DFT results

crystal; space group; experiment; functional; result
YMgAl₄; Immm, #71; -; r2SCAN meta-GGA; "real part of the dielectric constant at a wavelength of 633 nm -8.1; optical dielectric constant (imaginary part, 633 nm) 38"
C28H34N4O4; P-1; -; r²SCAN+rVV10; mean atomic volume 9 Å^3/atom
AgNi₅Se₈; F4̄3m, #216; -; r2SCAN meta-GGA; "magnetization 0.057 T; spin polarization P at the Fermi energy 68 %"
NaLiZnS₂; P3m1, #156; NaLiZnS2 (P-3m1): density 2.885 g/cm³ (calculated from X-ray cell); r2SCAN meta-GGA; "distance to the convex hull 0.0 meV per atom; cohesion energy 3.26 eV/atom; density 2.91 g/cm3"
La₉Bi₅O₅; P4/n, #85; -; r²SCAN+rVV10; compression modulus 69 GPa
Y₈PtGa₂; C2/m, #12; -; r2SCAN meta-GGA; resistivity–mean free path product along the worst axis 47.5 ×10⁻¹⁶ Ω m²
CsAlPo2; C2/c; -; r²SCAN+rVV10; "electric field gradient (EFG) Vzz at cesium nuclei 3.43 ×10²¹ V/m²; asymmetry parameter η of the Cs EFG tensor 0.95; Cs NQCC (absolute value) 0.284 MHz; highest-frequency Cs NQR line 0.055 MHz; electric field gradient (EFG) Vzz at aluminum nuclei 0.37 ×10²¹ V/m²; asymmetry parameter η of the Al EFG tensor 0.45"
K₁₁LiMn₄O₁₆; I4̄2m, #121; -; r²SCAN+U; "mh* (ab plane) 33 mₑ; effective mass of holes in the c direction 7.9 mₑ"
TlS₂AtO₈; C2/m, #12; -; r2SCAN meta-GGA; "effective mass of electrons along the crystallographic b axis 0.79 mₑ; effective electron mass at 8° to the c direction 5.0 mₑ"
SrTiO₃; R3̄c, #167; -; r2SCAN meta-GGA; "mh* (ab plane) 2.0 mₑ; effective mass of holes in the c direction 2.0 mₑ"
La₅Ru₃In₂; I2₁3, #199; -; r2SCAN meta-GGA; "ħω_p 1.60 eV; rms band velocity at the Fermi level 1.77 ×10⁵ m/s; electrical resistivity times electron MFP 37.7 ×10⁻¹⁶ Ω m²"
bct In; -; -; r2SCAN meta-GGA; average Bader charge of In 0.00 e
RhPt₅In₂; Pbam, #55; -; r2SCAN meta-GGA; mean atomic volume 16 Å^3/atom
LaNiAgSn₂; P4/nmm, #129; -; r2SCAN meta-GGA; mean atomic volume 22 Å^3/atom
Ca3Fe2Si3O12; Ia-3d; -; HSE06 hybrid DFT; calculated direct band gap 3.97 eV
MnFeGa₂; Pmmm, #47; -; r2SCAN meta-GGA; mean atomic volume 13 Å^3/atom
BiP2O6; Cmcm; -; r2SCAN meta-GGA; "shortest P–O distance 1.49 angstrom; shortest Bi–O distance 2.30 angstrom"
Al₄B₆O₁₅; R3, #146; -; GW (G0W0@r²SCAN); calculated band gap Eg 9.3 eV
Sr₂Pt₈As; Amm2, #38; -; r2SCAN meta-GGA; mean atomic volume 19 Å^3/atom
C14H18CuN4O14; P-1; -; r²SCAN+rVV10; "shear modulus G 5.9 GPa; elastic modulus (E) 15.8 GPa; Poisson coefficient 0.34; density 1.88 g/cm3; bulk modulus 10.6 GPa; universal anisotropy index A^U 11"
Rb2LiCrO4; Fddd; -; r²SCAN+U; "shortest Cr–O distance 1.70 angstrom; shortest Li–O distance 1.89 angstrom; shortest Rb–O distance 3.06 angstrom"
Zr5Si2Te; I4/mcm; -; r2SCAN meta-GGA; formation energy per atom -0.9 eV/atom
Cs₂Li₄BiSb; Pmm2, #25; -; r²SCAN+rVV10; "distance between nearest lithium atoms 2.77 angstrom; shortest Li–Sb distance 2.79 angstrom; shortest Li–Bi distance 2.85 angstrom; shortest Cs–Li distance 3.65 angstrom"
FrYMnSe₃; Cmcm, #63; -; r²SCAN+rVV10; formation energy per atom -1.7 eV/atom
PdBiSb; P4/nmm, #129; -; r²SCAN+rVV10; "n(Pd 4d) per atom summed over filled states 9.3; band center ε_4d − EF of occupied Pd states -3.57 eV; n(Bi 6s) per atom summed over filled states 1.9; band center ε_6s − EF of occupied Bi states -10.95 eV; n(Bi 6p) per atom summed over filled states 3.0; band center ε_6p − EF of occupied Bi states -3.41 eV"
AgInSbS₄; Imma, #74; -; r2SCAN meta-GGA; compression modulus 67 GPa
GeV2I6; C2/m; -; HSE06 hybrid DFT; max abs(m) in V atomic spheres 2.71 μB
double perovskite Ca₂InSbO₆; -; -; r2SCAN meta-GGA; "Pugh ratio (K/G) 1.98; longitudinal wave velocity 6.93 km s⁻¹; transverse elastic wave velocity vt 3.81 km s⁻¹; average sound speed v_avg 4.24 km s⁻¹; TD 545 K; minimum lattice thermal conductivity κ_min 1.5 W/(m·K)"
MgCrAs₂O₇; P2₁/c, #14; -; r²SCAN+U; mean atomic volume 12 Å^3/atom
La8Rh5Ir; I-4; -; r2SCAN meta-GGA; "n(La 5d) per atom summed over filled states 2.1; band center ε_5d − EF of occupied La states -2.15 eV; n(La 4f) per atom summed over filled states 0.2; band center ε_4f − EF of occupied La states -1.96 eV; n(Rh 4d) per atom summed over filled states 8.4; band center ε_4d − EF of occupied Rh states -2.28 eV"
C₅H₈BrIN₂OS; P1̄, #2; -; r²SCAN+rVV10; "Pugh ratio (K/G) 2.17; longitudinal wave velocity 2.96 km s⁻¹; transverse elastic wave velocity vt 1.58 km s⁻¹; average sound speed v_avg 1.76 km s⁻¹; TD 225 K; minimum lattice thermal conductivity κ_min 0.62 W/(m·K)"
ZrIn2Al; P4/mmm; -; r2SCAN meta-GGA; calculated band gap Eg 0.0 eV